Task: estimate the rev-vdW-DF2 result for O in a subsurface interstitial site below the N-terminated (10-11) face of TaN in the ε phase (weakest-bound of 4 O_ads per cell (4.8 nm⁻²) taken to its lowest-energy O_sub site ≤ 2.15 Å deep, the rest remaining O_ads) (remark: this method missed its lab check on pure metals; metastable, as a structure with another adatom moved lies lower).
Answer: energy relative to adsorbed O 1.53 eV

Q: What does optB88-vdW on rev-vdW-DF2 geometries give for an ordered monolayer of the carboxylic acid C19H38O2 (R-COOH → RCOO* + ½ H2, R = octadecyl) on unmodified ruthenium (0001) (areal density 5.29 nm⁻², 1-molecule supercell) (remark: not checked against measurements)?
A: The reaction energy per molecule relative to the uncoated surface and gas-phase molecules (negative = favorable) is -3.39 eV.

Task: estimate the r²SCAN result for an O atom (neighbours Ga at 1.86 Å (which has 3 O), Zn at 1.96 Å (4 O), Zn at 2.02 Å (5 O), Zn at 2.03 Å (5 O); 2.9 Å from the defect) at an O vacancy (charge 0; the missing O was bonded to 1 In, 1 Ga and 2 Zn; nearest metals Ga at 1.4 Å, Zn at 1.6 Å, Zn at 1.7 Å, In at 2.7 Å and Zn at 3.3 Å) in amorphous oxide with a metal composition of In:Ga:Zn = 5:1:6 (remark: such values missed their lab check; a learned potential made the glass).
Answer: C_Q(¹⁷O) -2.95 MHz and electric field gradient asymmetry parameter 0.76

Q: What does transition-state theory with Eckart tunneling on ωB97M-V//ωB97X-D3(BJ) give for the homogeneous gas-phase protolytic reaction between Ti(CH₃O)₂I₂ and CH₃OH producing Ti(CH₃O)₃I and HI (remark: this method missed its lab check on rates)?
A: The log₁₀ reaction probability per collision (100 °C, high-pressure limit) is -5.0, the log₁₀ reaction probability per collision (200 °C, high-pressure limit) is -5.1, the log₁₀ reaction probability per collision (300 °C, high-pressure limit) is -5.2 and the log₁₀ reaction probability per collision (400 °C, high-pressure limit) is -5.2.

Q: What does r2SCAN ΔSCF on r2SCAN+rVV10 geometries give for a C atom (in C12H35HfN4; bonded to 3 H and C; one of 4 alike) of reacted Hf(NEtMe)4 (turned into C12H35HfN4 (with H3 from the slab, on O)) on TiN(111), with a full layer of O in the places of the next N, and H on one O in three (coverage 0.62 per nm²) (remark: not checked against measurements; an idealized termination; other products may be lower; the hole is probably overscreened in this small cell)?
A: The core-level C 1s binding-energy shift (relative to C bonded to 3 H and C in gaseous Hf(NEtMe)4, after adding the adsorbate-free surface's work function) is -0.16 eV and the final-state (screening) part of the C 1s shift (relative to C bonded to 3 H and C in gaseous Hf(NEtMe)4, after adding the adsorbate-free surface's work function) is -1.33 eV.

Task: estimate the rev-vdW-DF2 result for an ordered monolayer of the amine C12H27N (R-NH2 → RNH2*, R = dodecyl) on bare Ni(111) (3.85 molecules per nm², 1 per cell) (remark: this kind of calculation missed its lab check; such changes were mostly too negative).
Answer: ΔΦ -2.70 eV

Task: estimate the r²SCAN result for a N-on-O substitution in anatase (TiO₂) (total spin moment of 2 μB in the +3 charge state and 1 μB in the +2 charge state, with a metastable structure in the +3 charge state) (remark: one charge is never the lowest (negative U); a lower electronic state was found; the host also self-traps holes; such energies were too low in their lab check).
Answer: vertical valence-band-to-defect transition energy, initial charge +3 1.99 eV

Q: What does PBE0-D3(BJ) on r2SCAN+rVV10 geometries give for the reaction Si-O + H2S → Si-SH + H-O of one molecule with one Si-O bond in amorphous SiO₂ with one OH group per six Si atoms (Si₃₆O₇₅H₆ model) (representative scissile bond of 1.61 Å, attacked Si center 4-fold coordinated by O, departing O 2-fold by Si with a bond angle of 156°) (remark: the glass is a bond-switching model)?
A: The calculated Γ-point band gap of the cell before the molecule is introduced is 8.18 eV, the calculated supercell band gap at Γ with the unreacted molecule nearby is 6.03 eV, the calculated HOMO–LUMO gap of the transition-state cell at Γ is 7.18 eV and the calculated Γ–Γ gap of the periodic cell in the product configuration is 6.55 eV.